Computed values

formula	case	functional	remark	reactive adsorption energy from the gas (negative if exothermic) [eV]
CF2 adsorbed on Si(111), with one H on each top Si atom	coverage 0.87 per nm², reacted: CHF2 (with H from the surface, on Si)	RPBE-D3//r2SCAN+rVV10	not checked against measurements; other products may be lower	-2.45
NH adsorbed on silanol-terminated α-cristobalite SiO₂(101), 4.9 single (non-geminal) silanols per nm²	coverage 0.61 per nm², reacted: NH2 (with H from the surface, on O)	rev-vdW-DF2//r2SCAN+rVV10	the same calculation in r2SCAN+rVV10 missed its lab check; other products may be lower	-2.25
XeF₂ on clean monoclinic HfO₂(1̄11)	coverage 0.76 per nm², reacted: split into Xe (on Hf) and 2 × F (on Hf), 2 Xe-F bonds opened	ωB97M-V//r2SCAN+rVV10	not checked against measurements; other products may be lower	-3.06